Calculated properties

With PBE+D3(BJ), we obtain for a sheet of HfSe2 (P63/mmc) (4 layers) (remark: doubtful: the cell may not be fully relaxed) an electron affinity (EA) of 5.63 eV.
With r2SCAN+rVV10, we obtain for a Se-on-C substitution (next to 2 Ta and 4 W) in orthorhombic TaW3C4 (Pmm2, orthorhombic) (substitution level 1/16) (remark: doubtful: it includes the strain energy of another functional's geometry) an energy of substitution of 2.04 eV.
Calculations on a neutral Ti interstitial in Hf2ZrTiO8 (P-42m) (24-atom cell, from the pure elements) with PW91 (remark: doubtful: it includes the strain energy of another functional's geometry) yield a defect formation energy of 2.10 eV.
Calculations on Zn substituting for Si (next to 4 Pd and 4 Pt) in Pt2Pd2GeSi (Cm) (1 in 6) with MACE-MPA-0 (machine-learned potential) (remark: doubtful) yield an energy of substitution of 0.92 eV.
Calculations on a 2D sheet of GaSe with GGA-PBEsol yield a unit cell dimension a of 3.757 Å and a separation of the outermost nuclei along the surface normal of 4.805 Å.
Calculations on a (010)-oriented orthorhombic NbWMo2 surface (Cmm2, orthorhombic) (9.1 Å thick layer) with PET-MAD-S 1.6 (machine-learned potential) yield a specific surface energy of 2.89 J m⁻².
With PBE+rVV10L, we obtain for a Co-on-Li substitution in monoclinic ordered Li0.5Na0.5AgO (C2/c, monoclinic) (substitution level 1/4) (remark: doubtful: the moment doesn't fit the electron count, so bands are partly filled on this k-mesh) a total magnetization of the cell of 2.963 Bohr magnetons and a largest on-site spin moment of 2.355 Bohr magnetons.
With HSE06, we obtain for a (001)-oriented cubic ZrOS surface (11.4 Å thick layer) a computed band gap of 2.95 eV.